crystal	space group	theory	result
perovskite potassium magnesium hydride	-	r²SCAN	density-of-states mass of conduction electrons 0.37 mₑ; conduction-band effective DOS at room temperature 5.7e+18 cm^-3; energy of the next conduction band above the lowest one 2.99 eV; hole mass 0.76 mₑ; hole density-of-states effective mass 1.8 mₑ; effective DOS Nv (T = 300 K) 5.9e+19 cm^-3
Cr1 Li3 Na1 O6 Sb1	C2	r²SCAN+U	density-of-states mass of conduction electrons 0.71 mₑ; conduction-band effective DOS at room temperature 1.5e+19 cm^-3; ΔE to next CB (same spin) 0.32 eV; hole mass 9.3 mₑ; hole density-of-states effective mass 9.6 mₑ; effective DOS Nv (T = 300 K) 7.4e+20 cm^-3